- CdZnS2 (R3m), (11-20) surface, 5.9 Å film: DFT-PBEsol mean distance to the nearest neighbour 2.345 Å, distance between the film's outermost nuclei 4.496 Å, shortest distance between two atoms 2.240 Å
- NbFeS4 (P-6m2), neutral H at an interstitial site, supercell size: 24 atoms, reference: pure elements: SevenNet-0 (machine-learned potential) (remark: doubtful: it includes the strain energy of another functional's geometry) defect formation energy 1.3 eV
- edgarbaileyite (Hg6Si2O7), substitutional Pb on the Hg site (site 2 of 2), 1 of 12 replaced: DFT-PBEsol lattice constant c 5.947 Å
- FeCoB (Ima2), (010) surface, 10.0 Å film: DFT-PBEsol work function 4.0 eV
- tin dioxide (SnO2) (R32): DFT-PBE (remark: doubtful) energy of formation -1.3 eV per atom [lab value: SnO2 (tetragonal, P42/mnm): formation enthalpy = -577.6 kJ/mol (298.15 K)]
- ordered Si0.5Ge0.125Sn0.375 (R3m): GFN1-xTB (tight binding) shear modulus (Hill average) 25.09 GPa, Young's modulus (Hill average) 66.54 GPa, elastic constant C11 96.60 GPa, elastic constant C12 45.64 GPa, elastic constant C13 43.69 GPa, elastic constant C33 115.6 GPa
- ordered In0.6Ga0.4P0.6As0.4(11-20) slab (R3m), film 6.1 angstroms in thickness: PBE+D3 ionization potential 5.2 eV
- ordered Si1.5Ge1.5N4 (Pm): DFT (LDA) (remark: doubtful: it includes the strain energy of another functional's geometry) energy of mixing from Si3N4 and Ge3N4 in the P63/m structure 8.077 meV/atom
- strontium (Sr), film with its surfaces parallel to the (311) planes, ca. 8 Å thick, outermost strontium exchanged for calcium: DFT-PBEsol mean distance to the nearest neighbour 3.879 Å, height between the outermost atoms 6.422 Å, distance from a replaced site to the nearest atom of the rest of the film 3.625 Å
- ordered In0.5Sc0.5N (P4/mmm), substitutional Pb on the Sc site, 1 of 8 replaced: PW91 (remark: doubtful: it includes the strain energy of another functional's geometry) substitution energy 6.6 eV
- SnAgLi2 (Fm-3m), neutral Li antisite on the Sn site, periodic cell with 32 atoms: DFT-PBEsol density of states within about 0.4 eV of the Fermi level 0.315 states/eV per atom
- ZnMnSe2(10-10) slab (P-3m1), film 9.8 angstroms in thickness: MACE-MPA-0 (machine-learned potential) surface energy 0.3 J/m²